At the SevenNet-0 (machine-learned potential) level, RbAcS2 (P6_3/mmc) shows an elastic stiffness coefficient c44 of 12.50 GPa, a ν_H of 0.230, a longitudinal wave velocity of the polycrystalline aggregate of 3.164 km s⁻¹, a v_t (polycrystal) of 1.873 km s⁻¹ and a Θ_D (elastic) of 190.7 K.